- the reaction CH3C(C)CH3* → CH3C(C)CH2* + H* on Si-terminated Mo5Si3(110): harmonic transition-state theory on RPBE//rev-vdW-DF2 log10(k<sub>1</sub>/s⁻¹), forward step, T = 200 °C 3.2, log10(k<sub>1</sub>/s⁻¹), forward step, T = 300 °C 5.0, log10(k<sub>1</sub>/s⁻¹), forward step, T = 400 °C 6.2, log10(k<sub>rev</sub>/s⁻¹) at 300 °C, per site at unit coverages 5.8
- ZrSi in Cmcm, randomly placed Zr atoms on Si sites, 6.2 per 100 lattice sites, or 12% of the Si sites, atoms at rest, averaged over directions: PBEsol + Kubo-Greenwood (remark: not checked against measurements) electrical resistivity in the T → 0 limit 167 μΩ cm, concentration-normalised residual resistivity of the defects 27 μΩ cm per % of sites
- amorphous In-Ga oxide (In:Ga = 3:1), O atom (bonded to 1 In and 2 Ga; 3.45 Å from the defect) at an O vacancy (charge 0; the missing O was bonded to 1 In and 2 Ga; nearest metals Ga at 1.6 Å, Ga at 1.9 Å, In at 2.0 Å, Ga at 3.2 Å and In at 3.2 Å): r²SCAN (remark: not checked against measurements; a learned potential made the glass; with the core hole its sign may differ) initial-state O 1s core-level binding energy shift relative to the O average in the defect-free film -0.30 eV, initial-state O 1s core-level shift (CLS) from the same atom's binding energy in the pristine structure -0.01 eV
- SiH<sub>4</sub>* on hexagonal La<sub>2</sub>O<sub>3</sub>(0001) hydroxylated to 10.0 OH per nm², 0.83 intact molecules per nm²: RPA+rSE@PBEsol//r²SCAN+rVV10 (remark: not checked against measurements; probably bound too strongly, as single excitations are large; one of several forms of this termination; the surface is metastable, as it has a lower form) energy of adsorption, negative when adsorption is favorable -0.29 eV